Relaxed structures from a DFT study of Ti substituting for Al at the coincidence interface of Al-terminated θ-CuAl2(001) with two sheets of graphene

They can include metastable forms and reference structures, such as a clean host or a free molecule. Learned potentials proposed many of the starting structures, and made any amorphous part.

A periodic cell (Al63Cu32Ti), relaxed in r2SCAN+rVV10:
96
Lattice="11.9776 0 0 0 11.9776 0 0 0 9.5793" pbc="T T T"
Al 2.073 0.957 0
Al 5.107 2.003 0.003
Ti 0.88 3.823 0.009
Al 6.982 3.928 -0.001
Al 11.043 8.046 0
Cu 3.082 2.948 1.206
Cu 9.009 2.977 1.202
Cu 0.007 6.021 1.207
Cu 6.011 5.958 1.195
Cu 3.019 8.951 1.193
Cu 9.001 8.975 1.198
Cu 0.038 11.947 1.201
Cu 6.037 11.94 1.195
Al 4.012 0.932 2.398
Al 9.953 0.913 2.408
Al 6.992 2.014 2.407
Al 1.014 2.065 2.381
Al 5.098 3.92 2.404
Al 11.102 3.955 2.383
Al 2.055 4.995 2.363
Al 8.071 5.02 2.386
Al 3.962 6.902 2.405
Al 9.972 6.951 2.401
Al 0.982 8.037 2.405
Al 6.972 8.005 2.396
Al 5.065 9.914 2.392
Al 11.052 9.932 2.408
Al 2.08 11.01 2.387
Al 8.064 11.003 2.397
Cu 0.05 0.026 3.584
Cu 3.068 2.98 3.597
Cu 9.065 2.992 3.585
Cu 0.041 6.008 3.598
Cu 6.036 5.97 3.593
Cu 3.033 8.975 3.591
Cu 9.014 8.967 3.593
Cu 6.029 11.954 3.59
Al 2.093 0.962 4.787
Al 8.076 0.95 4.784
Al 5.113 2.024 4.788
Al 11.109 2.072 4.786
Al 7.015 3.938 4.788
Al 1.05 3.989 4.794
Al 3.99 5.026 4.789
Al 10.003 5.034 4.79
Al 2.083 6.931 4.789
Al 8.08 6.918 4.794
Al 5.062 8 4.789
Al 11.066 8.05 4.79
Al 6.972 9.912 4.787
Al 0.999 9.956 4.785
Al 3.976 11.02 4.787
Al 9.984 11.018 4.786
Cu 0.052 0.026 5.987
Cu 3.069 2.979 5.983
Cu 9.064 2.993 5.989
Cu 0.042 6.007 5.984
Cu 6.035 5.97 5.984
Cu 3.031 8.974 5.982
Cu 9.014 8.971 5.985
Cu 6.031 11.951 5.984
Al 4.01 0.927 7.176
Al 9.953 0.915 7.163
Al 6.994 2.013 7.164
Al 1.013 2.064 7.198
Al 5.096 3.921 7.174
Al 11.102 3.955 7.199
Al 2.051 4.992 7.224
Al 8.07 5.022 7.191
Al 3.964 6.904 7.169
Al 9.97 6.953 7.179
Al 0.983 8.036 7.176
Al 6.974 8.003 7.185
Al 5.066 9.911 7.182
Al 11.053 9.932 7.167
Al 2.078 11.008 7.185
Al 8.065 11.004 7.178
Cu 3.084 2.944 8.373
Cu 9.009 2.976 8.37
Cu 0.004 6.023 8.374
Cu 6.009 5.957 8.384
Cu 3.02 8.95 8.382
Cu 9.003 8.976 8.38
Cu 0.037 11.947 8.369
Cu 6.036 11.942 8.379
Al 8.066 0.936 9.578
Al 10.96 1.919 9.576
Al 3.943 4.982 9.578
Al 9.992 5.017 9.576
Al 2.042 6.883 9.578
Al 8.063 6.919 9.575
Al 5.061 7.998 9.576
Al 0.989 9.922 9.575
Al 6.968 9.907 9.577
Al 3.977 11.008 9.575
Al 9.976 11.005 9.577

A periodic cell (Al59C80Cu30Ti), relaxed in r2SCAN+rVV10 with the first 58 atoms held:
170
Lattice="5.9905 5.9905 0 -11.981 5.9905 0 -0.4196 -0.4196 19.7198" pbc="T T T"
C -1.664 1.918 14.944
C -3.055 2.309 14.935
C 0.729 2.502 14.941
C -0.66 2.914 14.92
C -5.859 3.106 14.927
C -7.25 3.51 14.918
C -1.061 4.307 14.917
C -2.451 4.716 14.936
C -7.655 4.902 14.927
C -9.041 5.315 14.938
C -0.06 5.302 14.94
C -5.254 5.507 14.93
C 3.722 5.499 14.941
C 2.335 5.91 14.925
C -2.864 6.102 14.932
C -4.254 6.506 14.918
C -9.45 6.704 14.92
C -10.842 7.105 14.925
C 1.934 7.302 14.92
C -8.452 7.706 14.935
C 0.545 7.71 14.938
C -4.659 7.897 14.932
C -6.044 8.309 14.936
C -2.257 8.504 14.942
C -8.843 9.097 14.944
C -6.454 9.7 14.917
C -7.846 10.1 14.92
C -5.459 10.701 14.94
C -1.261 0.516 14.996
C 1.737 3.51 14.996
C -3.456 3.708 14.985
C -4.858 4.113 14.963
C 1.332 4.911 14.953
C -6.648 5.902 14.963
C -11.84 6.102 14.953
C -0.46 6.701 14.998
C -1.862 7.109 14.981
C -7.053 7.305 14.985
C -3.652 8.898 14.981
C -4.059 10.301 14.998
Cu -1.098 0.675 17.244
Cu 1.895 3.673 17.244
Cu -3.961 3.789 17.232
Cu -6.971 6.799 17.232
Cu -0.973 6.787 17.231
Cu -3.974 9.788 17.231
Al -3.086 1.701 18.49
Al -6.033 2.825 18.484
Al -0.11 2.755 18.494
Al -7.935 4.728 18.484
Al -1.942 4.727 18.487
Al 3.975 4.66 18.494
Al -10.982 5.792 18.486
Al -4.933 5.828 18.483
Al 1.022 5.769 18.486
Al -9.06 7.675 18.49
Al -3.03 7.73 18.478
Al -6.034 8.819 18.487
Al 1.442 2.108 1.117
Al -1.535 3.202 1.09
Al -5.625 5.128 1.079
Al 0.342 5.117 1.098
Al -8.622 6.23 1.112
Al -2.639 6.248 1.09
Al 3.349 6.192 1.133
Al -4.54 8.137 1.119
Al 1.482 8.116 1.088
Al -7.543 9.205 1.09
Al -1.538 9.232 1.097
Al -5.641 11.099 1.121
Cu -0.595 1.145 2.314
Cu -3.565 4.181 2.263
Cu 2.395 4.162 2.295
Cu -6.572 7.17 2.284
Cu -0.576 7.185 2.265
Cu -3.601 10.171 2.305
Al -5.593 3.223 3.438
Al -1.531 5.151 3.435
Al -4.526 6.204 3.442
Al -2.59 2.139 3.471
Al 0.385 3.22 3.479
Al 4.444 5.104 3.547
Al -7.515 5.152 3.464
Al -10.492 6.247 3.477
Al 1.447 6.212 3.451
Al -8.563 8.171 3.523
Al -2.614 8.161 3.466
Al -5.633 9.208 3.536
Cu -3.54 4.168 4.641
Cu -0.585 7.2 4.641
Cu -0.527 1.22 4.707
Cu 2.378 4.231 4.711
Cu -6.503 7.135 4.701
Cu -3.522 10.219 4.694
Al -4.487 2.106 5.778
Al -1.479 3.277 5.822
Al -5.55 5.116 5.825
Al 0.365 5.19 5.835
Al -2.636 6.248 5.781
Al -1.466 9.257 5.817
Al 1.516 2.203 5.887
Al 3.428 6.192 5.886
Al -8.536 6.271 5.875
Al -4.533 8.176 5.865
Al -5.589 11.136 5.854
Ti -7.564 9.17 5.974
Cu -3.519 4.165 7.061
Cu -0.583 7.218 7.063
Cu -3.449 10.228 7.144
Cu -0.511 1.293 7.165
Cu -6.493 7.161 7.244
Cu 2.417 4.238 7.268
Al -2.655 2.09 8.047
Al -2.654 8.095 8.041
Al 0.218 3.487 8.1
Al -7.253 4.973 8.085
Al 4.62 5.165 8.092
Al -4.442 6.173 8.129
Al 1.411 6.285 8.148
Al -8.774 7.945 8.123
Al -5.539 9.334 8.096
Al -5.432 3.098 8.165
Al -1.652 5.31 8.176
Al -10.61 6.102 8.251
C -1.315 0.616 11.623
C -2.708 1.019 11.619
C 1.08 1.216 11.619
C -0.312 1.619 11.621
C 2.083 2.218 11.618
C -3.112 2.412 11.615
C -4.506 2.817 11.615
C -0.716 3.011 11.617
C -2.109 3.416 11.614
C -7.306 3.611 11.629
C 1.68 3.611 11.619
C -8.698 4.015 11.624
C 0.287 4.015 11.619
C -4.911 4.21 11.625
C 4.076 4.209 11.613
C -6.303 4.614 11.632
C 2.683 4.614 11.616
C -2.514 4.808 11.611
C -3.907 5.213 11.618
C 5.08 5.213 11.622
C -9.102 5.407 11.616
C -0.117 5.407 11.617
C -10.496 5.812 11.615
C -1.51 5.812 11.611
C -6.707 6.006 11.623
C 2.28 6.006 11.615
C -8.1 6.41 11.614
C 0.886 6.411 11.611
C -4.311 6.606 11.621
C -5.704 7.01 11.618
C -1.915 7.206 11.622
C -3.307 7.61 11.626
C -8.505 7.804 11.608
C 0.481 7.804 11.614
C -0.912 8.209 11.622
C -6.108 8.402 11.61
C -7.501 8.807 11.607
C -3.711 9.002 11.624
C -5.104 9.407 11.616
C -5.509 10.799 11.626
Cu -1.036 0.723 19.627
Cu 1.952 3.735 19.617
Cu -3.993 3.769 19.597
Cu -6.987 6.761 19.602
Cu -1 6.764 19.602
Cu -4 9.758 19.617

A periodic cell (Al59C80Cu30Ti), relaxed in r2SCAN+rVV10 with the first 58 atoms held:
170
Lattice="5.9905 5.9905 0 -11.981 5.9905 0 -0.4196 -0.4196 19.7198" pbc="T T T"
C -1.664 1.918 14.944
C -3.055 2.309 14.935
C 0.729 2.502 14.941
C -0.66 2.914 14.92
C -5.859 3.106 14.927
C -7.25 3.51 14.918
C -1.061 4.307 14.917
C -2.451 4.716 14.936
C -7.655 4.902 14.927
C -9.041 5.315 14.938
C -0.06 5.302 14.94
C -5.254 5.507 14.93
C 3.722 5.499 14.941
C 2.335 5.91 14.925
C -2.864 6.102 14.932
C -4.254 6.506 14.918
C -9.45 6.704 14.92
C -10.842 7.105 14.925
C 1.934 7.302 14.92
C -8.452 7.706 14.935
C 0.545 7.71 14.938
C -4.659 7.897 14.932
C -6.044 8.309 14.936
C -2.257 8.504 14.942
C -8.843 9.097 14.944
C -6.454 9.7 14.917
C -7.846 10.1 14.92
C -5.459 10.701 14.94
C -1.261 0.516 14.996
C 1.737 3.51 14.996
C -3.456 3.708 14.985
C -4.858 4.113 14.963
C 1.332 4.911 14.953
C -6.648 5.902 14.963
C -11.84 6.102 14.953
C -0.46 6.701 14.998
C -1.862 7.109 14.981
C -7.053 7.305 14.985
C -3.652 8.898 14.981
C -4.059 10.301 14.998
Cu -1.098 0.675 17.244
Cu 1.895 3.673 17.244
Cu -3.961 3.789 17.232
Cu -6.971 6.799 17.232
Cu -0.973 6.787 17.231
Cu -3.974 9.788 17.231
Al -3.086 1.701 18.49
Al -6.033 2.825 18.484
Al -0.11 2.755 18.494
Al -7.935 4.728 18.484
Al -1.942 4.727 18.487
Al 3.975 4.66 18.494
Al -10.982 5.792 18.486
Al -4.933 5.828 18.483
Al 1.022 5.769 18.486
Al -9.06 7.675 18.49
Al -3.03 7.73 18.478
Al -6.034 8.819 18.487
Al 1.434 2.101 1.12
Al -1.545 3.216 1.089
Al -5.635 5.142 1.077
Al 0.352 5.11 1.098
Al -8.63 6.222 1.109
Al -2.657 6.232 1.09
Al 3.341 6.187 1.131
Al -4.546 8.134 1.12
Al 1.464 8.1 1.087
Al -7.539 9.214 1.112
Al -1.527 9.224 1.095
Al -5.638 11.106 1.099
Cu -0.612 1.164 2.296
Cu -3.603 4.166 2.262
Cu 2.409 4.152 2.313
Cu -6.587 7.189 2.301
Cu -0.598 7.152 2.265
Cu -3.587 10.161 2.286
Al -2.649 2.131 3.448
Al -5.635 3.188 3.436
Al -1.573 5.118 3.436
Al -2.628 8.113 3.443
Al 0.337 3.179 3.479
Al -7.56 5.111 3.462
Al 4.443 5.115 3.545
Al -10.595 6.152 3.522
Al -4.583 6.197 3.461
Al 1.431 6.163 3.472
Al -8.664 8.078 3.476
Al -5.631 9.22 3.536
Cu -3.626 4.167 4.639
Cu -0.596 7.127 4.641
Cu -0.671 1.193 4.713
Cu 2.339 4.1 4.704
Cu -6.645 7.109 4.691
Cu -3.559 10.089 4.7
Al -1.616 3.213 5.834
Al -5.689 5.051 5.808
Al 0.288 5.067 5.823
Al -2.68 6.221 5.779
Al 1.46 8.068 5.779
Al -1.545 9.133 5.831
Al -7.567 9.173 5.849
Al 1.359 2.061 5.889
Al -8.691 6.131 5.87
Al 3.355 6.138 5.885
Al -4.605 8.122 5.866
Ti -5.593 11.14 5.975
Cu -3.647 4.16 7.059
Cu -6.657 7.037 7.139
Cu -0.601 7.104 7.063
Cu 2.276 4.091 7.16
Cu -3.588 10.081 7.248
Cu -0.673 1.164 7.263
Al -4.532 6.224 8.042
Al -2.736 2.147 8.133
Al 0.084 3.362 8.098
Al -7.387 4.852 8.085
Al 4.388 4.957 8.092
Al 1.46 6.22 8.059
Al -10.364 6.359 8.122
Al -2.615 8.022 8.123
Al -5.767 9.131 8.09
Al -5.518 3.024 8.165
Al -1.736 5.233 8.171
Al -8.529 8.202 8.245
C -1.268 0.629 11.618
C -2.66 1.032 11.617
C 1.128 1.229 11.616
C -0.265 1.632 11.617
C 2.13 2.232 11.624
C -3.064 2.425 11.612
C -4.459 2.83 11.614
C -0.669 3.024 11.617
C -2.061 3.429 11.613
C -7.258 3.624 11.632
C 1.727 3.624 11.626
C -8.651 4.028 11.624
C 0.335 4.028 11.619
C -4.863 4.223 11.624
C 4.123 4.222 11.624
C -6.255 4.627 11.632
C 2.731 4.627 11.624
C -2.467 4.821 11.61
C -3.86 5.226 11.618
C 5.127 5.226 11.616
C -9.054 5.421 11.614
C -0.069 5.421 11.616
C -10.448 5.826 11.605
C -1.462 5.825 11.612
C -6.659 6.019 11.626
C 2.327 6.019 11.616
C -8.052 6.423 11.619
C 0.934 6.424 11.612
C -4.264 6.619 11.623
C -5.656 7.023 11.622
C -1.867 7.219 11.624
C -3.26 7.623 11.627
C -8.457 7.817 11.62
C 0.529 7.817 11.614
C -0.864 8.222 11.625
C -6.061 8.416 11.618
C -7.453 8.821 11.626
C -3.663 9.015 11.622
C -5.056 9.42 11.611
C -5.461 10.813 11.609
Cu -1.048 0.731 19.616
Cu 1.957 3.724 19.627
Cu -3.999 3.763 19.597
Cu -6.998 6.768 19.611
Cu -1.008 6.76 19.601
Cu -3.996 9.748 19.606

A periodic cell (Al59C80Cu30Ti), relaxed in r2SCAN+rVV10 with the first 58 atoms held:
170
Lattice="5.9905 5.9905 0 -11.981 5.9905 0 -0.4196 -0.4196 19.7198" pbc="T T T"
C -1.664 1.918 14.944
C -3.055 2.309 14.935
C 0.729 2.502 14.941
C -0.66 2.914 14.92
C -5.859 3.106 14.927
C -7.25 3.51 14.918
C -1.061 4.307 14.917
C -2.451 4.716 14.936
C -7.655 4.902 14.927
C -9.041 5.315 14.938
C -0.06 5.302 14.94
C -5.254 5.507 14.93
C 3.722 5.499 14.941
C 2.335 5.91 14.925
C -2.864 6.102 14.932
C -4.254 6.506 14.918
C -9.45 6.704 14.92
C -10.842 7.105 14.925
C 1.934 7.302 14.92
C -8.452 7.706 14.935
C 0.545 7.71 14.938
C -4.659 7.897 14.932
C -6.044 8.309 14.936
C -2.257 8.504 14.942
C -8.843 9.097 14.944
C -6.454 9.7 14.917
C -7.846 10.1 14.92
C -5.459 10.701 14.94
C -1.261 0.516 14.996
C 1.737 3.51 14.996
C -3.456 3.708 14.985
C -4.858 4.113 14.963
C 1.332 4.911 14.953
C -6.648 5.902 14.963
C -11.84 6.102 14.953
C -0.46 6.701 14.998
C -1.862 7.109 14.981
C -7.053 7.305 14.985
C -3.652 8.898 14.981
C -4.059 10.301 14.998
Cu -1.098 0.675 17.244
Cu 1.895 3.673 17.244
Cu -3.961 3.789 17.232
Cu -6.971 6.799 17.232
Cu -0.973 6.787 17.231
Cu -3.974 9.788 17.231
Al -3.086 1.701 18.49
Al -6.033 2.825 18.484
Al -0.11 2.755 18.494
Al -7.935 4.728 18.484
Al -1.942 4.727 18.487
Al 3.975 4.66 18.494
Al -10.982 5.792 18.486
Al -4.933 5.828 18.483
Al 1.022 5.769 18.486
Al -9.06 7.675 18.49
Al -3.03 7.73 18.478
Al -6.034 8.819 18.487
Al 1.44 2.09 1.101
Al -1.543 3.212 1.088
Al -5.627 5.137 1.074
Al 0.333 5.129 1.1
Al -8.618 6.213 1.117
Al -2.642 6.227 1.107
Al 3.308 6.21 1.101
Al -4.535 8.12 1.107
Al 1.443 8.133 1.118
Al -7.546 9.216 1.09
Al -1.531 9.229 1.117
Al -5.636 11.096 1.098
Cu -0.618 1.152 2.277
Cu -3.588 4.171 2.278
Cu 2.371 4.155 2.279
Cu -6.591 7.173 2.279
Cu -0.598 7.189 2.3
Cu -3.573 10.165 2.3
Al -2.635 2.122 3.451
Al -5.637 3.232 3.525
Al 0.344 3.18 3.454
Al -7.53 5.129 3.524
Al -1.571 5.11 3.458
Al 4.398 5.117 3.455
Al -10.559 6.172 3.475
Al -4.604 6.159 3.502
Al 1.399 6.195 3.475
Al -8.642 8.129 3.451
Al -2.678 8.085 3.46
Al -5.654 9.189 3.457
Cu -0.606 1.136 4.66
Cu -3.564 4.104 4.688
Cu 2.352 4.168 4.663
Cu -0.664 7.112 4.686
Cu -6.664 7.199 4.691
Cu -3.654 10.099 4.683
Al 1.446 2.085 5.804
Al -1.56 3.149 5.845
Al 0.291 5.061 5.834
Al 3.301 6.225 5.803
Al -7.615 9.204 5.848
Al -1.586 9.177 5.836
Al -5.706 11.059 5.831
Al -4.615 2.135 5.861
Ti -5.613 5.145 5.931
Al -8.637 6.149 5.86
Al -2.711 6.139 5.856
Al -4.629 8.053 5.857
Cu -0.607 1.123 7.093
Cu 2.338 4.168 7.097
Cu -0.678 7.052 7.13
Cu -3.715 10.085 7.125
Cu -3.616 4.096 7.226
Cu -6.673 7.147 7.225
Al -2.631 2.052 8.139
Al 0.395 3.102 8.139
Al -5.793 3.16 8.074
Al -1.475 4.914 8.104
Al -7.616 4.978 8.078
Al 4.324 5.171 8.137
Al -10.521 6.208 8.065
Al 1.449 6.248 8.059
Al -4.406 6.356 8.092
Al -8.731 8.117 8.132
Al -5.849 9.287 8.104
Al -2.569 8.201 8.21
C -1.219 0.595 11.638
C -2.611 0.998 11.633
C 1.177 1.195 11.631
C -0.216 1.598 11.635
C 2.179 2.198 11.633
C -3.016 2.391 11.622
C -4.409 2.796 11.618
C -0.62 2.991 11.633
C -2.012 3.395 11.623
C -7.209 3.59 11.641
C 1.776 3.59 11.637
C -8.601 3.994 11.636
C 0.384 3.994 11.635
C -4.814 4.189 11.622
C 4.172 4.189 11.631
C -6.206 4.593 11.632
C 2.78 4.593 11.634
C -2.417 4.788 11.617
C -3.81 5.193 11.619
C 5.176 5.193 11.634
C -9.006 5.387 11.623
C -0.02 5.387 11.627
C -10.4 5.792 11.622
C -1.413 5.791 11.62
C -6.61 5.986 11.622
C 2.376 5.985 11.631
C -8.003 6.39 11.618
C 0.983 6.39 11.622
C -4.214 6.585 11.626
C -5.607 6.989 11.619
C -1.818 7.185 11.633
C -3.211 7.589 11.636
C -8.408 7.784 11.62
C 0.578 7.784 11.623
C -0.815 8.188 11.635
C -6.012 8.382 11.616
C -7.404 8.787 11.622
C -3.614 8.982 11.633
C -5.008 9.386 11.62
C -5.413 10.779 11.627
Cu -1.045 0.728 19.612
Cu 1.948 3.726 19.613
Cu -3.996 3.759 19.6
Cu -7.002 6.765 19.599
Cu -1.009 6.768 19.615
Cu -3.993 9.752 19.614

A periodic cell (Al59C80Cu30Ti), relaxed in r2SCAN+rVV10 with the first 58 atoms held:
170
Lattice="5.9905 5.9905 0 -11.981 5.9905 0 -0.4196 -0.4196 19.7198" pbc="T T T"
C -1.664 1.918 14.944
C -3.055 2.309 14.935
C 0.729 2.502 14.941
C -0.66 2.914 14.92
C -5.859 3.106 14.927
C -7.25 3.51 14.918
C -1.061 4.307 14.917
C -2.451 4.716 14.936
C -7.655 4.902 14.927
C -9.041 5.315 14.938
C -0.06 5.302 14.94
C -5.254 5.507 14.93
C 3.722 5.499 14.941
C 2.335 5.91 14.925
C -2.864 6.102 14.932
C -4.254 6.506 14.918
C -9.45 6.704 14.92
C -10.842 7.105 14.925
C 1.934 7.302 14.92
C -8.452 7.706 14.935
C 0.545 7.71 14.938
C -4.659 7.897 14.932
C -6.044 8.309 14.936
C -2.257 8.504 14.942
C -8.843 9.097 14.944
C -6.454 9.7 14.917
C -7.846 10.1 14.92
C -5.459 10.701 14.94
C -1.261 0.516 14.996
C 1.737 3.51 14.996
C -3.456 3.708 14.985
C -4.858 4.113 14.963
C 1.332 4.911 14.953
C -6.648 5.902 14.963
C -11.84 6.102 14.953
C -0.46 6.701 14.998
C -1.862 7.109 14.981
C -7.053 7.305 14.985
C -3.652 8.898 14.981
C -4.059 10.301 14.998
Cu -1.098 0.675 17.244
Cu 1.895 3.673 17.244
Cu -3.961 3.789 17.232
Cu -6.971 6.799 17.232
Cu -0.973 6.787 17.231
Cu -3.974 9.788 17.231
Al -3.086 1.701 18.49
Al -6.033 2.825 18.484
Al -0.11 2.755 18.494
Al -7.935 4.728 18.484
Al -1.942 4.727 18.487
Al 3.975 4.66 18.494
Al -10.982 5.792 18.486
Al -4.933 5.828 18.483
Al 1.022 5.769 18.486
Al -9.06 7.675 18.49
Al -3.03 7.73 18.478
Al -6.034 8.819 18.487
Al 1.458 2.104 1.1
Al -1.555 3.222 1.087
Al -5.632 5.129 1.099
Al 0.342 5.114 1.1
Al -8.611 6.218 1.12
Al -2.631 6.235 1.108
Al 3.325 6.226 1.1
Al -4.525 8.128 1.107
Al 1.449 8.139 1.118
Al -7.536 9.201 1.089
Al -1.535 9.222 1.093
Al -5.648 11.105 1.097
Cu -0.597 1.187 2.276
Cu -3.602 4.183 2.296
Cu 2.408 4.17 2.278
Cu -6.574 7.156 2.298
Cu -0.581 7.173 2.283
Cu -3.586 10.177 2.282
Al -2.62 2.175 3.472
Al -5.637 3.225 3.526
Al 0.386 3.217 3.454
Al -7.532 5.122 3.528
Al -1.523 5.154 3.459
Al 4.44 5.154 3.452
Al -10.543 6.225 3.451
Al 1.46 6.205 3.451
Al -4.501 6.256 3.461
Al -8.581 8.137 3.474
Al -2.573 8.185 3.506
Al -5.606 9.233 3.461
Cu -0.593 1.212 4.657
Cu -3.525 4.241 4.68
Cu 2.438 4.172 4.661
Cu -0.516 7.144 4.695
Cu -6.517 7.229 4.687
Cu -3.615 10.236 4.694
Al 1.493 2.116 5.799
Al -1.473 3.278 5.826
Al 0.431 5.135 5.848
Al -5.593 5.162 5.833
Al 3.347 6.257 5.801
Al -7.476 9.279 5.833
Al -5.622 11.188 5.846
Al -4.534 2.197 5.857
Al -8.559 6.212 5.863
Al -2.551 6.286 5.857
Al -4.471 8.202 5.86
Ti -1.571 9.192 5.946
Cu -0.587 1.236 7.088
Cu 2.463 4.177 7.094
Cu -3.465 4.252 7.122
Cu -6.505 7.288 7.133
Cu -0.51 7.188 7.229
Cu -3.567 10.239 7.236
Al -2.658 2.135 8.056
Al 0.482 3.171 8.136
Al -5.551 3.368 8.075
Al -1.329 5.043 8.102
Al -7.375 5.188 8.071
Al 4.395 5.258 8.145
Al 1.545 6.211 8.135
Al -10.558 6.288 8.149
Al -2.785 7.969 8.096
Al -8.642 8.081 8.053
Al -5.717 9.432 8.106
Al -4.621 6.125 8.223
C -1.323 0.579 11.633
C 1.073 1.179 11.625
C -0.32 1.583 11.63
C 2.076 2.181 11.629
C -3.12 2.375 11.622
C -4.514 2.78 11.618
C -0.724 2.974 11.629
C -2.116 3.379 11.621
C -7.313 3.574 11.624
C 1.672 3.574 11.633
C 0.279 3.978 11.631
C -4.918 4.173 11.63
C 4.068 4.173 11.626
C -6.31 4.577 11.634
C 2.676 4.577 11.63
C -2.521 4.771 11.615
C -3.914 5.176 11.623
C 5.072 5.176 11.628
C -9.11 5.37 11.614
C -0.125 5.37 11.622
C -10.504 5.775 11.614
C -1.518 5.775 11.613
C -6.714 5.969 11.629
C 2.272 5.969 11.626
C -8.107 6.374 11.618
C 0.879 6.374 11.616
C -4.319 6.569 11.626
C -5.712 6.973 11.624
C 3.275 6.973 11.631
C -1.923 7.169 11.618
C -3.315 7.573 11.627
C -8.512 7.767 11.619
C 0.474 7.767 11.614
C -0.919 8.172 11.617
C -6.116 8.366 11.614
C -7.509 8.771 11.618
C -3.719 8.965 11.619
C -5.112 9.37 11.613
C -2.715 9.968 11.618
C -5.517 10.762 11.62
Cu -1.039 0.733 19.611
Cu 1.954 3.732 19.612
Cu -4.002 3.77 19.61
Cu -6.99 6.757 19.61
Cu -0.997 6.761 19.604
Cu -3.998 9.763 19.605

A periodic cell (Al59C80Cu30Ti), relaxed in r2SCAN+rVV10 with the first 58 atoms held:
170
Lattice="5.9905 5.9905 0 -11.981 5.9905 0 -0.4196 -0.4196 19.7198" pbc="T T T"
C -1.664 1.918 14.944
C -3.055 2.309 14.935
C 0.729 2.502 14.941
C -0.66 2.914 14.92
C -5.859 3.106 14.927
C -7.25 3.51 14.918
C -1.061 4.307 14.917
C -2.451 4.716 14.936
C -7.655 4.902 14.927
C -9.041 5.315 14.938
C -0.06 5.302 14.94
C -5.254 5.507 14.93
C 3.722 5.499 14.941
C 2.335 5.91 14.925
C -2.864 6.102 14.932
C -4.254 6.506 14.918
C -9.45 6.704 14.92
C -10.842 7.105 14.925
C 1.934 7.302 14.92
C -8.452 7.706 14.935
C 0.545 7.71 14.938
C -4.659 7.897 14.932
C -6.044 8.309 14.936
C -2.257 8.504 14.942
C -8.843 9.097 14.944
C -6.454 9.7 14.917
C -7.846 10.1 14.92
C -5.459 10.701 14.94
C -1.261 0.516 14.996
C 1.737 3.51 14.996
C -3.456 3.708 14.985
C -4.858 4.113 14.963
C 1.332 4.911 14.953
C -6.648 5.902 14.963
C -11.84 6.102 14.953
C -0.46 6.701 14.998
C -1.862 7.109 14.981
C -7.053 7.305 14.985
C -3.652 8.898 14.981
C -4.059 10.301 14.998
Cu -1.098 0.675 17.244
Cu 1.895 3.673 17.244
Cu -3.961 3.789 17.232
Cu -6.971 6.799 17.232
Cu -0.973 6.787 17.231
Cu -3.974 9.788 17.231
Al -3.086 1.701 18.49
Al -6.033 2.825 18.484
Al -0.11 2.755 18.494
Al -7.935 4.728 18.484
Al -1.942 4.727 18.487
Al 3.975 4.66 18.494
Al -10.982 5.792 18.486
Al -4.933 5.828 18.483
Al 1.022 5.769 18.486
Al -9.06 7.675 18.49
Al -3.03 7.73 18.478
Al -6.034 8.819 18.487
Al 1.431 2.112 1.098
Al -1.544 3.216 1.107
Al -5.622 5.131 1.102
Al 0.342 5.118 1.114
Al -8.634 6.233 1.074
Al -2.644 6.237 1.117
Al 3.328 6.204 1.111
Al -4.533 8.127 1.072
Al 1.45 8.132 1.108
Al -7.536 9.207 1.099
Al -1.528 9.221 1.12
Al -5.634 11.098 1.109
Cu -0.601 1.166 2.286
Cu -3.583 4.188 2.307
Cu 2.39 4.155 2.286
Cu -6.585 7.161 2.264
Cu -0.601 7.17 2.309
Cu -3.573 10.172 2.268
Al -7.538 5.134 3.447
Al 4.455 5.096 3.444
Al -10.529 6.202 3.45
Al -2.612 2.116 3.472
Al -5.603 3.197 3.503
Al 0.387 3.176 3.492
Al -1.53 5.116 3.492
Al -4.544 6.227 3.506
Al 1.459 6.181 3.473
Al -8.616 8.113 3.451
Al -2.644 8.124 3.509
Al -5.579 9.161 3.474
Cu -0.565 1.124 4.683
Cu -3.565 4.126 4.697
Cu 2.444 4.135 4.684
Cu -6.614 7.131 4.659
Cu -0.545 7.148 4.7
Cu -3.547 10.194 4.663
Al -1.51 3.193 5.841
Al -5.617 5.136 5.843
Al 0.38 5.092 5.847
Al 3.393 6.168 5.83
Al -7.476 9.156 5.833
Al -1.551 9.195 5.847
Al -5.575 11.053 5.837
Al -4.488 2.077 5.883
Al 1.49 2.084 5.86
Al -8.598 6.188 5.85
Al -2.592 6.171 5.857
Ti -4.527 8.108 5.863
Cu -0.518 1.127 7.125
Cu 2.448 4.096 7.127
Cu -3.558 4.079 7.158
Cu -6.551 7.129 7.171
Cu -0.499 7.137 7.164
Cu -3.55 10.128 7.173
Al -5.753 3.344 8.04
Al -2.584 2.01 8.103
Al 0.281 3.295 8.059
Al 4.449 5.117 8.14
Al -10.445 6.202 8.126
Al -4.429 6.175 8.076
Al 1.576 6.164 8.105
Al -8.617 8.037 8.124
Al -2.601 8.002 8.076
Al -5.692 9.267 8.081
Al -7.601 5.191 8.198
Al -1.578 5.156 8.192
C -1.243 0.566 11.629
C -2.636 0.969 11.629
C 1.152 1.166 11.622
C -0.24 1.57 11.626
C 2.155 2.169 11.624
C -3.04 2.362 11.619
C -4.434 2.767 11.617
C -0.644 2.962 11.625
C -2.037 3.366 11.62
C -7.233 3.561 11.633
C 1.752 3.561 11.628
C -8.626 3.965 11.627
C 0.359 3.965 11.627
C -4.838 4.16 11.626
C 4.148 4.16 11.621
C -6.23 4.564 11.634
C 2.755 4.564 11.626
C -2.442 4.758 11.616
C -3.835 5.163 11.622
C 5.152 5.164 11.622
C -9.03 5.357 11.619
C -0.045 5.358 11.623
C -10.424 5.763 11.615
C -1.438 5.763 11.617
C -6.634 5.956 11.627
C 2.352 5.956 11.626
C -8.027 6.361 11.619
C 0.959 6.361 11.617
C -4.238 6.556 11.624
C -5.631 6.96 11.619
C -1.842 7.156 11.627
C -3.235 7.559 11.629
C -8.432 7.754 11.617
C 0.554 7.755 11.617
C -0.839 8.159 11.627
C -6.036 8.353 11.61
C -7.429 8.758 11.614
C -3.639 8.952 11.623
C -5.032 9.357 11.61
C -5.437 10.75 11.617
Cu -1.043 0.727 19.612
Cu 1.954 3.73 19.613
Cu -3.994 3.77 19.62
Cu -6.998 6.756 19.592
Cu -1.008 6.76 19.623
Cu -3.99 9.758 19.596
